Calculated properties

Cu3TaTe4 (P-43m), temperature: 300 by Boltzmann equation in PET-MAD, on a structure that the potential relaxed and DFT didn't -> mean phonon thermal conductivity κph at 300 K from the Peierls-Boltzmann equation with a learned interatomic potential 5.79 W m⁻¹ K⁻¹, lattice thermal conductivity (LTC) along the highest-LTC direction, MLFF-based BTE, 300 K 5.79 W m⁻¹ K⁻¹, Boltzmann-transport lattice thermal conductivity κl along the poorest-conducting direction at 300 K from a machine-learned force field 5.79 W m⁻¹ K⁻¹, κL,max/κL,min at 300 K (MLIP, BTE) 1.00, orientation-averaged phonon thermal conductivity at 300 K excluding phonon-isotope scattering (BTE with MLIP force constants) 5.87 W m⁻¹ K⁻¹, average phonon linewidth-to-frequency ratio at 300 K from the Boltzmann transport equation with a machine-learned interatomic potential 1.33 %
rhombohedral CuLaO2 (R-3m), temperature: 300, grain: 50 by Boltzmann equation in PET-MAD, on a structure that the potential relaxed and DFT didn't -> mean phonon thermal conductivity κph at 300 K from the Peierls-Boltzmann equation with a learned interatomic potential 14.88 W m⁻¹ K⁻¹, lattice thermal conductivity (LTC) along the highest-LTC direction, MLFF-based BTE, 300 K 16.30 W m⁻¹ K⁻¹, Boltzmann-transport lattice thermal conductivity κl along the poorest-conducting direction at 300 K from a machine-learned force field 14.17 W m⁻¹ K⁻¹, κL,max/κL,min at 300 K (MLIP, BTE) 1.15, orientation-averaged phonon thermal conductivity at 300 K excluding phonon-isotope scattering (BTE with MLIP force constants) 14.93 W m⁻¹ K⁻¹, average phonon linewidth-to-frequency ratio at 300 K from the Boltzmann transport equation with a machine-learned interatomic potential 2.58 %
tetragonal GeSi4C5 (I-4), temperature: 300 by Boltzmann equation in PET-MAD, on a structure that the potential relaxed and DFT didn't -> mean phonon thermal conductivity κph at 300 K from the Peierls-Boltzmann equation with a learned interatomic potential 171.75 W m⁻¹ K⁻¹, lattice thermal conductivity (LTC) along the highest-LTC direction, MLFF-based BTE, 300 K 175.27 W m⁻¹ K⁻¹, Boltzmann-transport lattice thermal conductivity κl along the poorest-conducting direction at 300 K from a machine-learned force field 164.71 W m⁻¹ K⁻¹, κL,max/κL,min at 300 K (MLIP, BTE) 1.06, orientation-averaged phonon thermal conductivity at 300 K excluding phonon-isotope scattering (BTE with MLIP force constants) 207.69 W m⁻¹ K⁻¹, average phonon linewidth-to-frequency ratio at 300 K from the Boltzmann transport equation with a machine-learned interatomic potential 0.19 %
MgBeSiTe4 (P222), temperature: 300 by Boltzmann equation in PET-MAD, on a structure that the potential relaxed and DFT didn't -> mean phonon thermal conductivity κph at 300 K from the Peierls-Boltzmann equation with a learned interatomic potential 7.74 W m⁻¹ K⁻¹, lattice thermal conductivity (LTC) along the highest-LTC direction, MLFF-based BTE, 300 K 9.38 W m⁻¹ K⁻¹, Boltzmann-transport lattice thermal conductivity κl along the poorest-conducting direction at 300 K from a machine-learned force field 4.52 W m⁻¹ K⁻¹, κL,max/κL,min at 300 K (MLIP, BTE) 2.07, orientation-averaged phonon thermal conductivity at 300 K excluding phonon-isotope scattering (BTE with MLIP force constants) 8.08 W m⁻¹ K⁻¹, average phonon linewidth-to-frequency ratio at 300 K from the Boltzmann transport equation with a machine-learned interatomic potential 0.80 %
rhombohedral SnGeTe2 (R3m), temperature: 300 by Boltzmann equation in PET-MAD, on a structure that the potential relaxed and DFT didn't -> mean phonon thermal conductivity κph at 300 K from the Peierls-Boltzmann equation with a learned interatomic potential 1.57 W m⁻¹ K⁻¹, lattice thermal conductivity (LTC) along the highest-LTC direction, MLFF-based BTE, 300 K 1.79 W m⁻¹ K⁻¹, Boltzmann-transport lattice thermal conductivity κl along the poorest-conducting direction at 300 K from a machine-learned force field 1.15 W m⁻¹ K⁻¹, κL,max/κL,min at 300 K (MLIP, BTE) 1.56, orientation-averaged phonon thermal conductivity at 300 K excluding phonon-isotope scattering (BTE with MLIP force constants) 1.59 W m⁻¹ K⁻¹, average phonon linewidth-to-frequency ratio at 300 K from the Boltzmann transport equation with a machine-learned interatomic potential 3.03 %
tetragonal PdCuO2 (P4_2/mmc), temperature: 300 by Boltzmann equation in PET-OMat, on a structure that the potential relaxed and DFT didn't -> mean phonon thermal conductivity κph at 300 K from the Peierls-Boltzmann equation with a learned interatomic potential 30.03 W m⁻¹ K⁻¹, lattice thermal conductivity (LTC) along the highest-LTC direction, MLFF-based BTE, 300 K 33.47 W m⁻¹ K⁻¹, Boltzmann-transport lattice thermal conductivity κl along the poorest-conducting direction at 300 K from a machine-learned force field 28.31 W m⁻¹ K⁻¹, κL,max/κL,min at 300 K (MLIP, BTE) 1.18, orientation-averaged phonon thermal conductivity at 300 K excluding phonon-isotope scattering (BTE with MLIP force constants) 31.06 W m⁻¹ K⁻¹, average phonon linewidth-to-frequency ratio at 300 K from the Boltzmann transport equation with a machine-learned interatomic potential 1.01 %
rhombohedral YKTe2 (R-3m), temperature: 300, grain: 50 by Boltzmann equation in PET-MAD, on a structure that the potential relaxed and DFT didn't -> mean phonon thermal conductivity κph at 300 K from the Peierls-Boltzmann equation with a learned interatomic potential 3.14 W m⁻¹ K⁻¹, lattice thermal conductivity (LTC) along the highest-LTC direction, MLFF-based BTE, 300 K 3.66 W m⁻¹ K⁻¹, Boltzmann-transport lattice thermal conductivity κl along the poorest-conducting direction at 300 K from a machine-learned force field 2.08 W m⁻¹ K⁻¹, κL,max/κL,min at 300 K (MLIP, BTE) 1.76, orientation-averaged phonon thermal conductivity at 300 K excluding phonon-isotope scattering (BTE with MLIP force constants) 3.19 W m⁻¹ K⁻¹, average phonon linewidth-to-frequency ratio at 300 K from the Boltzmann transport equation with a machine-learned interatomic potential 1.50 %
rhombohedral NiMgO2 (R-3m), temperature: 300 by Boltzmann equation in PET-OMat, on a structure that the potential relaxed and DFT didn't (remark: without scattering by spins) -> mean phonon thermal conductivity κph at 300 K from the Peierls-Boltzmann equation with a learned interatomic potential 21.17 W m⁻¹ K⁻¹, lattice thermal conductivity (LTC) along the highest-LTC direction, MLFF-based BTE, 300 K 22.28 W m⁻¹ K⁻¹, Boltzmann-transport lattice thermal conductivity κl along the poorest-conducting direction at 300 K from a machine-learned force field 18.95 W m⁻¹ K⁻¹, κL,max/κL,min at 300 K (MLIP, BTE) 1.18, orientation-averaged phonon thermal conductivity at 300 K excluding phonon-isotope scattering (BTE with MLIP force constants) 22.19 W m⁻¹ K⁻¹, aa component of the lattice thermal conductivity tensor at 300 K (phonon Boltzmann equation, ML interatomic potential) 22.28 W m⁻¹ K⁻¹
orthorhombic Al2InZnAs3Se (Pmm2), temperature: 300 by Boltzmann equation in PET-MAD, on a structure that the potential relaxed and DFT didn't -> mean phonon thermal conductivity κph at 300 K from the Peierls-Boltzmann equation with a learned interatomic potential 14.42 W m⁻¹ K⁻¹, lattice thermal conductivity (LTC) along the highest-LTC direction, MLFF-based BTE, 300 K 17.70 W m⁻¹ K⁻¹, Boltzmann-transport lattice thermal conductivity κl along the poorest-conducting direction at 300 K from a machine-learned force field 12.03 W m⁻¹ K⁻¹, κL,max/κL,min at 300 K (MLIP, BTE) 1.47, orientation-averaged phonon thermal conductivity at 300 K excluding phonon-isotope scattering (BTE with MLIP force constants) 14.66 W m⁻¹ K⁻¹, average phonon linewidth-to-frequency ratio at 300 K from the Boltzmann transport equation with a machine-learned interatomic potential 0.71 %
orthorhombic GaAuSe2 (Ibam), temperature: 300 by Boltzmann equation in PET-MAD, on a structure that the potential relaxed and DFT didn't -> mean phonon thermal conductivity κph at 300 K from the Peierls-Boltzmann equation with a learned interatomic potential 3.36 W m⁻¹ K⁻¹, lattice thermal conductivity (LTC) along the highest-LTC direction, MLFF-based BTE, 300 K 4.81 W m⁻¹ K⁻¹, Boltzmann-transport lattice thermal conductivity κl along the poorest-conducting direction at 300 K from a machine-learned force field 0.51 W m⁻¹ K⁻¹, κL,max/κL,min at 300 K (MLIP, BTE) 9.48, orientation-averaged phonon thermal conductivity at 300 K excluding phonon-isotope scattering (BTE with MLIP force constants) 3.41 W m⁻¹ K⁻¹, average phonon linewidth-to-frequency ratio at 300 K from the Boltzmann transport equation with a machine-learned interatomic potential 1.77 %
monoclinic SiO2 (silica) (C2/m), temperature: 300 by Boltzmann equation in PET-MAD, on a structure that the potential relaxed and DFT didn't -> mean phonon thermal conductivity κph at 300 K from the Peierls-Boltzmann equation with a learned interatomic potential 4.42 W m⁻¹ K⁻¹, lattice thermal conductivity (LTC) along the highest-LTC direction, MLFF-based BTE, 300 K 5.94 W m⁻¹ K⁻¹, Boltzmann-transport lattice thermal conductivity κl along the poorest-conducting direction at 300 K from a machine-learned force field 3.16 W m⁻¹ K⁻¹, κL,max/κL,min at 300 K (MLIP, BTE) 1.88, orientation-averaged phonon thermal conductivity at 300 K excluding phonon-isotope scattering (BTE with MLIP force constants) 4.43 W m⁻¹ K⁻¹, average phonon linewidth-to-frequency ratio at 300 K from the Boltzmann transport equation with a machine-learned interatomic potential 1.60 %; vs experimental value: SiO2 (amorphous, fused silica): thermal conductivity 1.4 W/(m K) (bulk)
cubic Fe2GeO4 (iron orthogermanate) (Fd-3m), temperature: 300, grain: 50 by Boltzmann equation in PET-OMat, on a structure that the potential relaxed and DFT didn't -> mean phonon thermal conductivity κph at 300 K from the Peierls-Boltzmann equation with a learned interatomic potential 12.84 W m⁻¹ K⁻¹, lattice thermal conductivity (LTC) along the highest-LTC direction, MLFF-based BTE, 300 K 12.84 W m⁻¹ K⁻¹, Boltzmann-transport lattice thermal conductivity κl along the poorest-conducting direction at 300 K from a machine-learned force field 12.84 W m⁻¹ K⁻¹, κL,max/κL,min at 300 K (MLIP, BTE) 1.00, orientation-averaged phonon thermal conductivity at 300 K excluding phonon-isotope scattering (BTE with MLIP force constants) 12.95 W m⁻¹ K⁻¹, average phonon linewidth-to-frequency ratio at 300 K from the Boltzmann transport equation with a machine-learned interatomic potential 1.73 %